Computed values

crystal; system; method; remark; result
bare GaN(10-10); "Si atom (in H7NSi3; bonded to 2 H and N, and to N of the surface; one of 2 alike) of reacted trisilylamine (split into H7NSi3 (on N) and 2 × H (on Ga)), coverage 1.01 per nm²"; HSE06 ΔSCF on r2SCAN+rVV10 geometries; "not checked against measurements; other products may be lower"; Si 2p3/2 CLS (reference: Si bonded to 3 H and N in SiH3(NSi2H6) gas) -0.59 eV
clean Ge(100)-p(2×2) surface with asymmetric dimers; Si atom (bonded to O and 3 C) of intact adsorbed SiMe3(OMe), coverage 0.78 per nm²; HSE06 ΔSCF on r2SCAN+rVV10 geometries; not checked against measurements; core-level Si 2p3/2 binding-energy shift (relative to Si bonded to O and 3 C in gaseous SiMe3(OMe)) 0.19 eV